Within scalar-relativistic PBE0, the O + Ni system (two neutral atoms in free space) (lowest state found, impact parameter b = 0, vs. E<sub>cm</sub>) (remark: not checked against measurements) is found to have a distance of closest approach (at 1 eV) of 1.252 Å, a distance of closest approach (at 3 eV) of 1.207 Å, a distance of closest approach (at 10 eV) of 1.101 Å, a distance of closest approach (at 30 eV) of 0.948 Å, a distance of closest approach (at 100 eV) of 0.735 Å and a distance of closest approach (at 300 eV) of 0.552 Å.